| compound | case | theory | remark | result |
|---|---|---|---|---|
| amorphous Ta2O5 with 4.7 OH per nm², carrying the product of O-H* + RuCpEt(CO)2 → O-Ru(C5H5)(CO)2* + C2H6 | reaction Ru(C5H5)(CO)2* + H2 → RuH(CO)2* + CpH, 1.27 nm² cell, gas at 10 Pa | transition-state theory on r²SCAN+rVV10 | not checked against measurements; a higher saddle may lie on the way; one patch of a glass that a learned potential made; other bonds change too; the slab has a lower form | log10 of the net rate per site in s⁻¹ at 150 °C, for this reaction in the absence of competing ones -13.2; log10 of the net rate per site in s⁻¹ at 250 °C, for this reaction in the absence of competing ones -10.2; log10 of the net rate per site in s⁻¹ at 350 °C, for this reaction in the absence of competing ones -8.2; log10 of the net rate per site in s⁻¹ at 450 °C, for this reaction in the absence of competing ones -6.8 |
| a-HfO2 with a surface OH coverage of 6.7 per nm² | reaction [C4H9S]* + ZnEt2 → Et* + [C4H9S]ZnEt (ZnEt2 = diethylzinc) at a full inhibitor layer of butanethiol (bound by BuSH + OH* → C4H9S* + H2O; 3.3 per nm²), 1.19 nm² periodic slab model | rev-vdW-DF2//r²SCAN+rVV10 | not checked against measurements; in the adsorbed product the ligand only bridges to the surface; one patch of a glass that a learned potential made | energy of the adsorbed products relative to the separated reactants 0.14 eV |
| amorphous Si3N4 with 4.3 NH2 and 4.3 NH per nm² | reaction N-H* + MoO2Cl2 → N-MoO2Cl* + HCl at a full inhibitor layer of octylphosphonic acid (bound by OctPO3H2 + NH2* → PC8H18O3* + NH3; 4.3 per nm²), 1.16 nm² cell, gas at 10 Pa | transition-state theory on HSE06-D3(BJ)//r²SCAN+rVV10 | not checked against measurements; from a constrained structure, not a true saddle; its edge-sharing tetrahedra may be unusually reactive; one patch of a glass that a learned potential made; other bonds change too; the slab has a lower form; the true top may be higher; with estimated vibrations | Ea(from adsorbed state, 400 °C) in the Arrhenius rate law 1.57 eV; log10 of the rate constant from the adsorbed state in s⁻¹ at 400 °C 0.6; log10 of the reaction probability at 400 °C -13.6 |
| clean W(110) | reaction ZrCp(NMe2)3 → C11H22N3Zr* + H* (by C-H scission; ZrCp(NMe2)3 = (cyclopentadienyl)tris(dimethylamido)zirconium) at a full inhibitor layer of (dimethylamino)trimethylsilane (bound by SiMe3(NMe2) → SiC5H14N* + ½ H2; 2.0 per nm²), less one molecule per cell,, 10 Pa gas pressure, 1.48 nm² cell | transition-state theory on r²SCAN+rVV10 | not checked against measurements; an unconfirmed saddle; assumes that the H is carried off; with estimated vibrations | log10 of the net rate per site in s⁻¹ at 150 °C, for this reaction in the absence of competing ones 4.2; log10 of the net rate per site in s⁻¹ at 250 °C, for this reaction in the absence of competing ones 4.1; log10 of the net rate per site in s⁻¹ at 350 °C, for this reaction in the absence of competing ones 4.1 |
| Cu(100) with 0.5 ML Cl in fourfold hollows, c(2×2) | MoO2Cl2 adsorbed, 1.01 nm² periodic slab model | transition-state theory on r²SCAN+rVV10 | not checked against measurements | 150 °C rate constant for desorption as the intact molecule, as log10(k/s⁻¹) 12.5 |
| Mo(110), with half a layer of O in threefold hollows (2×1) | reaction [C6H6N]* + HfCl4 → Cl* + [C6H6N]HfCl3* at a full inhibitor layer of aniline (bound by aniline → C6H6N* + ½ H2; 3.9 per nm²), less one molecule per cell,, 1.82 nm² cell | optB88-vdW//r²SCAN+rVV10 | not checked against measurements; the top may be a constrained point on the way into the layer | saddle-point energy relative to the isolated reactants 0.01 eV |
| wurtzite-type CoO(0001) surface with a bridging OH coverage of 5.7 nm⁻² (model of the native oxide of Co) | reaction Ru(EtCp)2 → C14H17Ru* + H* (by C-H scission, and then H2O leaves to the gas; Ru(EtCp)2 = bis(ethylcyclopentadienyl)ruthenium) at a full inhibitor layer of (dimethylamino)trimethylsilane (bound by SiMe3(NMe2) + H* → SiC3H9* + C2H7N; 2.8 per nm²), less one molecule per cell,, 10 Pa gas pressure, 1.40 nm² cell | transition-state theory on r²SCAN+rVV10 | not checked against measurements; with estimated vibrations | log10 of the net rate per site in s⁻¹ at 150 °C, for this reaction in the absence of competing ones -1.6; log10 of the net rate per site in s⁻¹ at 250 °C, for this reaction in the absence of competing ones -0.8; log10 of the net rate per site in s⁻¹ at 350 °C, for this reaction in the absence of competing ones -0.3 |
| bare C54-phase TiSi2(001) | H2O adsorbed on a full inhibitor layer of acetic acid (bound by AcOH → C2H3O2* + H*; 3.2 per nm²), 1.57 nm² periodic slab model | optB88-vdW//r²SCAN+rVV10 | r2SCAN+rVV10 missed its lab check on layers' densities and losses; includes a rearrangement of the surface; the slab has a lower form | molecular E_ads, negative for exothermic adsorption -0.85 eV |
| (101) surface of α-cristobalite SiO2 with 4.9 Si–H bonds per nm² | reaction Si-H* + Ru(PhEt)(Et-chd) → Si-Ru(Et-chd)(PhEt·H)* (Ru(PhEt)(Et-chd) = (1-ethyl-1,4-cyclohexadiene)(ethylbenzene)ruthenium), 10 Pa gas pressure, 1.63 nm² cell | transition-state theory on r²SCAN+rVV10 | this method missed its lab check on sticking probabilities; a lower path may exist; with estimated vibrations | log10 of the forward prefactor in s⁻¹ at 250 °C, with the adsorbed state as the initial state 13.4; log10 of the rate constant from the adsorbed state in s⁻¹ at 250 °C 0.1 |
| clean Co(0001) | reaction Hf(NMe2)4 → Hf(NMe2)3* + NMe2* (Hf(NMe2)4 = tetrakis(dimethylamido)hafnium) at a full inhibitor layer of butylphosphonic acid (bound by BuPO3H2 → PC4H10O3* + ½ H2; 5.4 per nm²), less one molecule per cell,, 1.47 nm² periodic slab model | r²SCAN+rVV10 | not checked against measurements; a structure isn't fully relaxed; from a constrained structure, not a true saddle; the inhibitors move aside, over an unknown barrier | saddle-point energy relative to the isolated reactants 4.28 eV; Ea from the adsorbed state 4.89 eV |
| clean Ru(0001) | reaction Ir(acac)3 → Ir(acac)2* + acac* (Ir(acac)3 = tris(acetylacetonato)iridium), 1.57 nm² periodic slab model | RPBE//r²SCAN+rVV10 | r2SCAN+rVV10 missed its lab check on barriers | saddle-point energy relative to the isolated reactants 2.51 eV |
| bare cubic TaN(100), distorted | reaction MoO2(acac)2 → C10H13MoO6* + H* (by C-H scission, on the surface's metal atoms; MoO2(acac)2 = bis(acetylacetonato)dioxomolybdenum), 1.54 nm² periodic slab model | rev-vdW-DF2//r²SCAN+rVV10 | r2SCAN+rVV10 missed its lab check on barriers; a structure isn't fully relaxed; crowded by its periodic images; its electronic state is in doubt; other bonds change too; the adsorbed molecule has a nearly broken bond; the ideal slab's distortion is peculiar to this cell | Ea from the adsorbed state 0.51 eV |
| a-Al2O3 with a surface OH coverage of 7.2 per nm² | reaction O-[C6H12BO2]* + MoO2Cl2 → O-MoOCl2(O[C6H12BO2])* at a full inhibitor layer of pinacolborane (bound by HBpin + H* → BC6H12O2* + H2; 2.7 per nm²), less one molecule per cell,, 1.11 nm² periodic slab model | r²SCAN+rVV10 | one patch of a glass that a learned potential made; the slab has a lower form | smaller reactive B-O separation at the transition state 1.47 Å; longer forming-or-breaking B-O distance at the TS 1.96 Å; r‡(Mo–O) for the reacting atoms 2.25 Å |
| amorphous WO3 with 4.1 OH per nm² (a model of tungsten's native oxide), carrying the product of MoO2(acac)2 → MoO2(acac)* + acac* | reaction MoO2(acac)* + H2 → MoHO2* + Hacac, 1.46 nm² periodic slab model | HSE06-D3(BJ)//r²SCAN+rVV10 | not checked against measurements; a structure isn't fully relaxed; one patch of a glass that a learned potential made; the precursor's own reaction is doubtful | reaction energy from the separated reactants to the separated products 1.32 eV; byproduct desorption energy, E_des 0.56 eV |
| bare TiN(100) | tricarbonyl(cycloheptatriene)molybdenum adsorbed on a full inhibitor layer of 3-hexyne (bound by hexyne → C6H9* + ½ H2; 2.8 per nm²), less one molecule per cell,, 1.78 nm² cell | rev-vdW-DF2//r²SCAN+rVV10 | not checked against measurements; its electronic state is in doubt | molecular E_ads, negative for exothermic adsorption -0.91 eV |
| AlN(0001), with NH2 on three in four of the top Al atoms and NH3 on the rest, carrying the product of RuCpEt(CO)2 → Ru(C5H5)Et(CO)* + CO | reaction Ru(C5H5)Et(CO)* + H2 → RuHEt(CO)* + CpH, 1.00 nm² cell, gas at 10 Pa | transition-state theory on r²SCAN+rVV10 | not checked against measurements; other bonds change too; the polar slab has an unscreened field; the precursor's own reaction is doubtful; with estimated vibrations | log10 of the net rate per site in s⁻¹ at 150 °C, for this reaction in the absence of competing ones -8.9; log10 of the net rate per site in s⁻¹ at 250 °C, for this reaction in the absence of competing ones -6.6; log10 of the net rate per site in s⁻¹ at 350 °C, for this reaction in the absence of competing ones -5.1; log10 of the net rate per site in s⁻¹ at 450 °C, for this reaction in the absence of competing ones -3.9 |
| clean Ir(111) | MoCl5 adsorbed on a full inhibitor layer of aniline (bound by aniline → aniline*; 1.3 per nm²), less one molecule per cell,, 10 Pa gas pressure, 1.59 nm² cell | transition-state theory on optB88-vdW//r²SCAN+rVV10 | not checked against measurements; with estimated vibrations | log₁₀ of the equilibrium fractional surface coverage of the undissociated molecule at 400 °C, reactions excluded 0.0 |
| Mo native oxide, modeled as a-MoO3 with 4.1 OH/nm² | reaction [C4H9O3P]H* + MoCl5 → [C4H9O3P]MoCl4* + HCl at a full inhibitor layer of butylphosphonic acid (bound by BuPO3H2 + OH* → PC4H10O3* + H2O; 3.4 per nm²), 1.46 nm² periodic slab model | rev-vdW-DF2//r²SCAN+rVV10 | not checked against measurements; from a constrained structure, not a true saddle; one patch of a glass that a learned potential made; the products lie above the transition state | saddle-point energy relative to the isolated reactants -0.40 eV |
| bare Rh(111) | reaction MoOCl4 → MoCl4* + O*, 0.99 nm² cell, gas at 10 Pa | transition-state theory on optB88-vdW//r²SCAN+rVV10 | r2SCAN+rVV10 missed its lab check on sticking probabilities; a lower path may exist; a lower, reacted state exists; its electronic state is in doubt; r2SCAN+rVV10's magnetism here may be an artefact; with estimated vibrations | log10 of the rate constant from the adsorbed state in s⁻¹ at 250 °C 4.2 |
| amorphous Si2N2O substrate exposing 1.7 NH2, 3.4 OH and 3.4 NH sites per square nanometer | reaction Ru(PhEt)(Et-chd) → Ru(PhEt)* + Et-chd (Ru(PhEt)(Et-chd) = (1-ethyl-1,4-cyclohexadiene)(ethylbenzene)ruthenium), 10 Pa gas pressure, 1.18 nm² cell | transition-state theory on rev-vdW-DF2//r²SCAN+rVV10 | this method missed its lab check on sticking probabilities; a lower path may exist; an upper limit; from a constrained structure, not a true saddle; its edge-sharing tetrahedra may be unusually reactive; one patch of a glass that a learned potential made; the slab has a lower form; with estimated vibrations | log10 of the rate constant from the adsorbed state in s⁻¹ at 250 °C -13.2 |